Simulation summary

When the intermediate in the aqueous cleavage of the In-O bond of In(OH)2(H2O)-OSn(OH)3 (a cluster model of an oxide of In, Ga, Zn or Sn, such as IGZO or ITO) by HF with H3O⁺ (3 further explicit waters, etchant at 1 mol/L, its parts already together, a path on which the metal first binds the new group; at this point: with the bond whole and a new group other than water on the metal) is calculated with B3LYP-D4/C-PCM, the In-O distance (bond to the leaving group) is 2.144 Å, the In-F distance (new bond) is 2.040 Å and the angle between the new bond and the bond to the leaving group is 172 degrees. When the In2O3 cluster model In(OH)2(H2O)-OIn(OH)2(H2O) in the intermediate state of its In–O bond-breaking reaction with F⁻ in water (3 further explicit waters, etchant at 1 mol/L, a path on which the metal first binds the new group; at this point: with the bond whole and a new group other than water on the metal) is calculated with B3LYP-D4/C-PCM, the In-O distance (bond to the leaving group) is 2.148 Å, the In-F distance (new bond) is 2.131 Å and the angle between the new bond and the bond to the leaving group is 88 degrees. We ran B3LYP-D4/C-PCM on the second transition state in the aqueous cleavage of the In-O bond of In(OH)2(H2O)-OGa(OH)2(H2O) (a cluster model of an oxide of In, Ga, Zn or Sn, such as IGZO or ITO) by H3PO4 (3 further explicit waters, etchant at 1 mol/L, a path on which the metal first binds the new group; at this point: 2 H transfers) and found that its In-O distance (bond to the leaving group) is 2.169 Å and its magnitude of the imaginary frequency is 741 cm-1. When gaseous In(OAc)⁺ (doublet, cation of: (acetato)indium) is calculated with ωB97X-D3(BJ), the In-O distance (center to ligand) is 2.150 Å and the O-In-O angle is 61 degrees.